Simulation summary

- adsorbed Ru(CO)<sub>5</sub> on Al-terminated RuAl(100) carrying 22.3 pre-adsorbed Ru per nm², surface cell area 1.61 nm²: rev-vdW-DF2 (remark: the program warned about an electronic state; an adsorbed state may be short-lived; it may split as it lands; the search may have missed a lower arrangement of the layer) net charge of the adsorbed species by Bader analysis -0.80 e, ΔWF on adsorption 0.63 eV, highest harmonic wavenumber of the adsorbate 2047 cm^-1